Within HSE06 hybrid DFT, the (11-20) face of Ti4TaRu3Cu2 in R3m (8.7 Å thick) (remark: doubtful: it includes the strain energy of another functional's geometry) is found to have a surface formation energy of 2.25 J/m2.